Computed values

At the vdW-DF-cx level, YFeIn [C2/m] shows a net spin moment of 0.54 μ_B/atom.
According to PBEsol, TiCu2Al [Fm-3m, #225] has a bulk modulus B of 148 GPa.
According to PET-MAD-S 1.6 (machine-learned potential), Ir2Rh3Ag [P3m1, #156] (uniaxially strained by +1.5% along [0001]) has a V/N of 14.6 A^3/atom.
According to r2SCAN, Fe5Pt4Ni [Pmmm, #47] (+2.4% biaxial strain parallel to (001)) has a net spin moment of 1.81 μ_B/atom.
At the MACE-MPA-0 (machine-learned potential) level, Fe3Ir [P63/mmc, #194] shows a frequency of the lowest Γ-point optical mode (negative values denote imaginary frequencies) of 62.79 cm⁻¹.
At the LDA level, Ti3PtSi4 [Pm, #6] (uniaxially strained by +1.5% along [001], zero transverse strain) shows a near-Fermi-level density of states (DOS, window half-width ≈ 0.2 eV) of 0.623 states/eV per atom.
At the r2SCAN level, In2Ga3Al3As8 [P3m1, #156] shows a formation energy from the elements of -0.47 eV atom⁻¹.
According to LDA, Sr5Ge3O8 [I4mm] has a conduction-band effective mass of 0.40 mₑ.